Simulation summary

compound	space group	case	functional	remark	result
niobium vanadium tungsten carbide Nb₂VWC₃	R3m, no. 160	(11-20) surface plane, 4.6 Å thick	optB88-vdW	-	density of states within about 0.2 eV of the Fermi level 0.782 states/eV per atom
intermetallic Au₂AgIn₂Sn	P-4m2, no. 115	-	DFT (r2SCAN)	-	density of states within about 0.4 eV of the Fermi level 0.344 states/eV per atom
yttrium rhodium antimonide YRhSb	F-43m, no. 216	-	DFT (r2SCAN)	-	lattice constant a 6.521 Å
intermetallic Mg₄Hf₃ZrNi₈	I4/mmm, no. 139	-	PET-OMat-S (machine-learned potential)	-	bulk modulus 119 GPa
MoCuO₄-III	-	(010) surface plane, 14.5 Å thick	DFT-PBEsol	not the ground state; doubtful: two programs disagree under PBEsol	density of states within about 0.2 eV of the Fermi level 0.245 states/eV per atom; largest spin moment on one atom 0.596 μB
Ti₆CN₃	P2₁/m, no. 11	-	DFT (r2SCAN)	-	shortest distance between two atoms 2.020 Å
calcium zinc germanide Ca₅Zn₄Ge	P4/mmm, no. 123	(110) surface plane, 7.6 Å thick	r2SCAN+SOC	-	work function 3.1 eV
tantalum selenide Ta₂Se₃	P2₁/m, no. 11	-	PET-OMat-S (machine-learned potential)	-	volume 21 Å³/atom
titanium aluminum antimonide Ti₅AlSb₂	I4/mcm, no. 140	(101) surface plane, 11.5 Å thick	DFT (r2SCAN)	-	mean distance to the nearest neighbour 2.715 Å; distance between the film's outermost nuclei 10.34 Å; shortest distance between two atoms 2.630 Å
HNiOCl	P63mc	(11-20) surface, 6.6 Å film	hybrid DFT (HSE06)	-	net magnetic moment 0.5 μB/atom
intermetallic Pd₄NiCuSn₂	Pmmm, no. 47	platinum replacing palladium (Pt_Pd) (site 1 of 3), 6.25% Pt doping	MVS	-	density of states within about 0.4 eV of the Fermi level 0.372 states/eV per atom
yttrium indium oxide YInO₃	P6₃cm, no. 185	-	r2SCAN+D3(BJ)-ATM	doubtful: it includes the strain energy of another functional's geometry	formation energy -2.9 eV/atom
TiHf₂S₂Se₄	C2/m, no. 12	two-dimensional crystal, 2 ML	r2SCAN+D3(BJ)	-	electron affinity 5.4 eV
Y₅Ge₃O	P6₃/mcm, no. 193	-	DFT-PBEsol	-	density of states within about 0.4 eV of the Fermi level 0.408 states/eV per atom
Si5GeC2Sn2	Cm	-	DFT-PBEsol	-	volume 18 Å³/atom
NiAl5	-	(110) film, about 8 Å thick, with Cu for the outermost Al	hybrid DFT (HSE06)	-	density of states within about 0.2 eV of the Fermi level 0.290 states/eV per atom